DFT results

- Ti2SnO6 (C222): r2SCAN (remark: doubtful) hole mass (harmonic mean over directions) 2.748 m_e